First-principles data

We ran hybrid DFT (HSE06) on the v_Al–F_O center in corundum (Al2O3) (charge -1, spin 1/2, about C1 symmetry, nucleus: O with 3 Al at 1.87 to 1.94 Å, with the most spin) and found that its oxygen-17 hyperfine interaction tensor eigenvalue closest to zero is 70.0 MHz, its ¹⁷O A-tensor eigenvalue of intermediate magnitude is 70.4 MHz, its largest-magnitude principal value of the ¹⁷O hyperfine tensor is -300 MHz and its core-polarization contribution to the ¹⁷O isotropic hyperfine coupling constant is 103 MHz.
We ran hybrid DFT (HSE06) on the F_i–As_Si center in low quartz (SiO2) (charge +1, spin 1/2, about C1 symmetry, nucleus: O with 2 Si at 1.59 to 1.61 Å, 4.11 Å from the atom with the most spin) and found that its oxygen-17 hyperfine interaction tensor eigenvalue closest to zero is -4.58 MHz, its ¹⁷O A-tensor eigenvalue of intermediate magnitude is -4.87 MHz, its largest-magnitude principal value of the ¹⁷O hyperfine tensor is -11.4 MHz and its core-polarization contribution to the ¹⁷O isotropic hyperfine coupling constant is 1.54 MHz.
We ran hybrid DFT (HSE06) on the v_O–v_O center in polar orthorhombic HfO2 (space group Pca21) (charge +1, spin 1/2, on the O site with 3 Hf at a mean 2.10 Å and the O site with 4 Hf at a mean 2.18 Å, about C1 symmetry, nucleus: O with 4 Hf at 2.12 to 2.29 Å, 2.12 Å from the atom with the most spin) (remark: the electron may be partly the host's own) and found that its oxygen-17 hyperfine interaction tensor eigenvalue closest to zero is -8.26 MHz, its ¹⁷O A-tensor eigenvalue of intermediate magnitude is -8.32 MHz, its largest-magnitude principal value of the ¹⁷O hyperfine tensor is -13.5 MHz and its core-polarization contribution to the ¹⁷O isotropic hyperfine coupling constant is 1.21 MHz.
When the point defect N_i in ZnGaInO4 (space group P2/m) (Ga and Zn ordered in rows, charge +1, spin 1, about Cs symmetry, nucleus: O with 2 Ga at 1.87 to 2.06 Å and 2 Zn at 1.98 to 1.99 Å, 3.57 Å from the atom with the most spin) is calculated with hybrid DFT (HSE06) (remark: this charge is never the stable one), the oxygen-17 hyperfine interaction tensor eigenvalue closest to zero is -1.68 MHz, the ¹⁷O A-tensor eigenvalue of intermediate magnitude is -2.33 MHz, the largest-magnitude principal value of the ¹⁷O hyperfine tensor is -5.79 MHz and the core-polarization contribution to the ¹⁷O isotropic hyperfine coupling constant is 1.07 MHz.